| formula | case | functional | remark | result |
|---|---|---|---|---|
| M-phase (P21/c) ZrO2 (001) film with 6 layers of metal ions and vacuum on both sides | 2 Sc_Zr and 1 V_O in a bare 2×1 cell of 54 Å², dopants in the first subsurface cation layer | LDA on r2SCAN+rVV10 geometries | not checked against measurements; includes a move of the O vacancy to the surface | solution energy of Sc taking up bixbyite Sc2O3 and giving off monoclinic ZrO2 0.342 eV per Sc; change in vacuum-level offset upon doping (face nearer the dopants minus far face) -1.25 eV |
| M-phase (P21/c) Hf0.5Zr0.5O2 (001) film with 6 layers of metal ions and vacuum on both sides | 2×1 lateral cell, Hf and Zr alternating plane by plane, bare surfaces, 2 Sc on Hf sites and 1 O vacancy per 53 Å² cell, dopants in the second cation layer in from the face with the lower vacuum level before doping | LDA on r2SCAN+rVV10 geometries | not checked against measurements | solution energy of Sc taking up bixbyite Sc2O3 and giving off monoclinic HfO2 0.481 eV per Sc; doping-induced change in the vacuum-level step (face with the higher undoped vacuum level minus face with the lower) -0.40 eV |